Computed values

1. amorphous SiO2 with 4.1 OH/nm², band of the O-H stretch of hydrogen-bonded OH bonded to Ru and Si (one mode per cell) at the reacting site before the step O-H* + O-Ru(EtCp)* → (O)2Ru* + EtCpH (earlier: Ru(EtCp)(dmpd) binds at O-H and loses dmpd as Hdmpd; dmpd = 2,4-dimethylpentadienyl), simulation cell of 1.5 nm²: r²SCAN+rVV10 (remark: such values missed their lab check in r2SCAN+rVV10; one small patch, and a learned potential made the glass) harmonic wavenumber 3409 cm-1, harmonic wavenumber with D in place of H 2492 cm-1